Simulation summary

When the (001) surface of Ba3In2Ge4 (space group C2/m) (17.4 Å film) is calculated with LDA (remark: doubtful: it includes the strain energy of another functional's geometry), the surface energy per unit area is 0.62 J m⁻².
When a (010) slab of Ni3PtCo2 (space group Amm2, no. 38) (6.4 Å thick) is calculated with HSEsol (remark: doubtful: it includes the strain energy of another functional's geometry), the surface energy per unit area is 2.00 J m⁻².
When the (100) surface of BaSr2RhO5 (space group Immm) (5.7 Å film) is calculated with HSE06 (remark: doubtful: it includes the strain energy of another functional's geometry), the surface energy per unit area is 1.10 J m⁻².
We ran r2SCAN on a (10-10) slab of SnCdYb (space group P-62m, no. 189) (6.5 Å thick) and found that its surface energy per unit area is 1.02 J m⁻².
When a (110) slab of Au2Ni (space group I4/mmm, no. 139) (10.0 Å thick) is calculated with HSE06 (remark: doubtful: it includes the strain energy of another functional's geometry), the surface energy per unit area is 1.30 J m⁻².
We ran PBEsol on a (010) slab of Co5MoTi6 (space group Cmmm, no. 65) (18.8 Å thick) and found that its surface energy per unit area is 2.19 J m⁻².
When a (110) slab of AuPd5Mg4 (space group P4/mmm, no. 123) (9.1 Å thick) is calculated with r2SCAN, the surface energy per unit area is 1.16 J m⁻².
When a (110) slab of NiPt4 (space group I4/m, no. 87) (12.9 Å thick) is calculated with HSE06 (remark: doubtful: it includes the strain energy of another functional's geometry), the surface energy per unit area is 1.91 J m⁻².
When a (100) slab of Pt4Rh3Ru2 (space group C2/m, no. 12) (21.8 Å thick) is calculated with HSEsol (remark: doubtful: it includes the strain energy of another functional's geometry), the surface energy per unit area is 3.29 J m⁻².
When a (10-11) slab of ilmenite-type ZnGeO3 (4.1 Å thick) is calculated with r2SCAN, the surface energy per unit area is 0.92 J m⁻².
When a (001) slab of Ga2ZnSr (space group Cmcm, no. 63) (6.7 Å thick) is calculated with rev-vdW-DF2 (remark: doubtful: it includes the strain energy of another functional's geometry), the surface energy per unit area is 0.71 J m⁻².
We ran PBEsol+D3 on the (100) surface of CdIn2GeAs4 (space group I-42m) (6.0 Å film) (remark: doubtful: it includes the strain energy of another functional's geometry) and found that its surface energy per unit area is 1.02 J m⁻².